Calculated properties

With HSE06 on r2SCAN geometries, we obtain for an O atom (bonded to 1 In, 1 Ga and 1 Zn at 1.79 to 2.07 Å) in a-InGaZnO4 cooled at a rate of 270 × 10¹² K/s (defect-free, quenched sample 1) (remark: such values missed their lab check; a learned potential made the glass) a NQCC C_Q for ¹⁷O of 5.15 MHz. Calculations on the band of the bend of OH bonded to two Al (the highest in wavenumber of 3 such; one mode per cell) at the reacting site before the step O-H* + SiMe2(NMe2)2 → O-SiMe2(NMe2)* + HNMe2 on (0001)-oriented α-Al2O3 with a hydroxylated surface (15.3 bridging OH sites/nm²) (1.4 nm² cell) with DFT-PBEsol (remark: not checked against measurements) yield an infrared intensity I⊥ (per cell, field perpendicular to the surface plane) of 2.3 km/mol. Calculations on the adsorbed product of the step GaMe3 → GaMe2* + Me* on adsorbate-free Ir (111) facet (coverage 0.98 per nm²) with r2SCAN on r2SCAN+rVV10 geometries (remark: the product may have lower forms) yield a Φ_(surface+adsorbate) of 5.01 eV. Calculations on titanium replacing molybdenum at the pure edge (1/2)⟨111⟩ dislocation in Mo (space group Im-3m) (Burgers vector 1/2⟨111⟩, line along ⟨112⟩, glide plane (110), one defect per 7.7 Å of line) with r2SCAN on PBEsol geometries (remark: this method missed its lab check in other metals) yield a defect–dislocation interaction energy, with attraction counted as positive of 0.14 eV.